First-principles data

Compound & Space group & Case & Functional & Remark & Calculated band gap [eV] & experiment \\
\hline
zinc-blende SiGe & - & +1% uniaxial strain along [001] & PBE0 & - & 1.70 & Si0.5Ge0.5 (alloy, amorphous): optical gap 1.43 eV (film, hydrogenated a-Si,Ge:H, about 50 at.% Ge, magnetron sputtered, Tauc plot) \\
Nb$_{4}$O$_{5}$ & P4$_{2}$/nmc & -2.4% biaxial strain in the (110) plane, other dimensions held & PBEsol+DMFT & - & 0.00 & - \\
W3VSe3Te5 & P3m1 & - & rev-vdW-DF2 & - & 0.00 & - \\
V$_{2}$Nb$_{2}$S$_{5}$Se$_{3}$ & Pm & - & PBEsol+DMFT & - & 0.00 & - \\
HgPb$_{4}$SSe$_{4}$ & R3m & - & DFT-HSE06 & - & 1.17 & - \\
Bi$_{2}$In$_{2}$Sb$_{2}$Te$_{9}$ & C2/m & - & r2SCAN+D3(BJ) & doubtful: the gap is so narrow that the bands may be crossed or inverted & 0.11 & - \\
TiCr$_{2}$NbO$_{8}$ & C222 & at 4.5 GPa & DFT-PBEsol & - & 0.00 & - \\
HgInGa$_{4}$S$_{8}$ & P-42m & - & DFT-HSE06 & - & 0.00 & - \\
C$_{5}$H$_{5}$NO & P4$_{1}$2$_{1}$2 & at 2 GPa & r2SCAN+rVV10 & - & 3.41 & - \\
Tl2GaAl2N5 & I-4m2 & - & r2SCAN0 & - & 1.53 & - \\
Hf$_{2}$N$_{2}$O & I4/mmm & - & RS-DDH & - & 3.27 & - \\
scheelite SrWO4 & I41/a & +1.5% uniaxial strain along [110] & DFT-HSE06 & - & 6.05 & - \\
HfMn$_{2}$AsP & P4/nmm & - & DFT-PBEsol & - & 0.00 & - \\
trirutile Li$_{2}$TiF$_{6}$ & - & +1.6% biaxial strain in the (100) plane & evGW0@r2SCAN & - & 9.55 & - \\
AsSb$_{2}$S$_{4}$ & R-3m & - & DFT (LDA) & - & 0.00 & - \\
TaNb$_{7}$N$_{4}$ & P3m1 & - & HSE12s & - & 0.00 & - \\
C16H28AgN2O2 & #15 & - & rVV10 & doubtful: the cells may be in different spin or electronic states, so their differences needn't come from the stated change & 0.00 & - \\
MoPt$_{3}$ & I4/mmm & - & DFT-PBEsol & - & 0.00 & - \\
ZnLa$_{2}$PbO$_{6}$ & R-3 & - & DFT-HSE06 & - & 3.03 & - \\
Au$_{2}$Sn$_{3}$Pb & P-4m2 & - & DFT-r2SCAN & - & 0.00 & - \\
Ga2Al4P5As & P3m1 & - & DFT-HSE06 & - & 2.07 & - \\
Pb$_{2}$In$_{2}$S$_{3}$Po$_{2}$ & P-3m1 & - & HISS & - & 0.41 & - \\
InGeP & P6$_{3}$mc & -3% biaxial strain in the (11-20) plane & DFT-HSE06 & - & 0.00 & - \\
NaLu$_{2}$NbO$_{6}$ & R3 & R3 order with 75% unlike pairs & DFT-HSE06 & - & 5.69 & - \\